First-principles data

compound; space group; case; theory; remark; result
Ir; Fm-3m, no. 225; fully relaxed (110)[001] shear deformation; RPBE; -; "true shear stress (at 1.4% shear strain) 3.45 GPa; true shear stress (at 3.5% shear strain) 8.54 GPa; true shear stress (at 7% shear strain) 16.6 GPa; true shear stress (at 10.5% shear strain) 24.0 GPa"
Ru(0001) (clean surface); -; intact adsorbed Si(nPr)Cl3, surface coverage 0.99 nm⁻²; r2SCAN on r2SCAN+rVV10 geometries; at best metastable, as a reacted form is lower; work function with the adsorbate 4.06 eV
methylated amorphous SiO2 (a model of SiOCH), with 2.8 Si-CH3 and 1.4 OH per nm²; -; methoxo(methyl)bis(methylcyclopentadienyl)hafnium adsorbed, 1.45 nm² cell; transition-state theory on HSE06-D3(BJ)//r2SCAN+rVV10; "not checked against measurements; one patch of a glass that a learned potential made; the slab may have a lower form"; "Arrhenius activation energy of molecular desorption (250 °C) 1.10 eV; log10 of the rate constant of molecular desorption in s⁻¹ (150 °C) 7.2; log10 of the rate constant of molecular desorption in s⁻¹ (250 °C) 9.8; log10 of the rate constant of molecular desorption in s⁻¹ (350 °C) 11.5; log10 of the rate constant of molecular desorption in s⁻¹ (450 °C) 12.7"
Si0.5Ge0.5(100)(2×1) with one H per dimer atom; -; etch step H2O2(g) → H2O (near the surface, with no covalent bond to it) + O (on its neighbour Si and a further Si), with the surface's Si-Si parted (the first reaction of H2O2 near the Ge-Si back bond of (*Si)2(*SiH)GeH), at a site where one Si atom starts bonded to Si at 2.35, Ge at 2.38, Ge at 2.40, Ge at 2.41 Å, 1.22 nm² cell; HSE06-D3(BJ)//r2SCAN+rVV10; "not checked against measurements; one random arrangement of the alloy"; "adsorption energy before reaction (negative if bound) -0.27 eV; reaction energy (from the separated reactants to the product) -4.91 eV"
BaZrO3 with the perovskite structure; -; epitaxial (111) film, 0% in-plane biaxial strain, P-1 symmetry; DFT-PBEsol; "not checked against measurements; its symmetry isn't settled"; theoretical band gap 3.25 eV
bare Cu(111) slab; -; inhibitor layer of acetylacetone (enol) (bound by Hacac → C5H7O2* + ½ H2), 1.48 nm² surface unit cell; r2SCAN+rVV10; this method missed its lab check on layers' densities and losses; saturation coverage (until sites run out or further molecules gain over 0.5 eV less than the first) 2.7 molecules per nm²
α-Al2O3; -; hydrogen–nitrogen complex (H(i)–N(O)), charge +1, spin 1/2, about C1 symmetry, nucleus: Al with 5 O at 1.83 to 1.94 Å, 1 N at 1.93 Å and 1 H at 2.06 Å, 1.93 Å from the atom with the most spin; r2SCAN on HSE06 geometries; -; "quadrupole coupling eQVzz/h of ²⁷Al -4.22 MHz; net spin on the atom (in its Voronoi cell) -0.001 electrons"
w-AlN; -; boron at an interstitial site, defects of charge +3 at 1×10²⁰ cm⁻³, no scattering by free electrons or holes, mean over crystal directions; r2SCAN + T-matrix and Boltzmann transport; "this method missed its lab check on dopants that give free carriers; the defect's scattering is probably a little low"; "lattice thermal conductivity at 200 K 210 W/(m K); lattice thermal conductivity at 400 K 105 W/(m K); lattice thermal conductivity at 600 K 74.9 W/(m K)"